r2SCAN gives FeZn7 (space group Fm-3m) a density of states within about 0.2 eV of the Fermi level of 0.280 states/eV per atom, a spin polarisation near the Fermi level of -7.00 % and a largest spin moment on one atom of 2.712 μB.
LAK gives SnGe₄C (space group Cm, monoclinic) (uniaxially strained by -0.5% along [001]) a density of states within about 0.2 eV of the Fermi level of 0.083 states/eV per atom.
PBEsol predicts that rocksalt zinc sulfide (-0.8% biaxial strain parallel to (001)) has a density of states within about 0.2 eV of the Fermi level of 0.233 states/eV per atom, a mean Fermi velocity of 3.688 10⁵ m/s, an energy relative to the unstrained cell of 1.261 meV/atom and a mean in-plane stress, positive in tension of -1.384 GPa.
r2SCAN predicts that Hf₂TaSi₂Ge (space group Cmmm, orthorhombic) has a density of states within about 0.2 eV of the Fermi level of 0.453 states/eV per atom.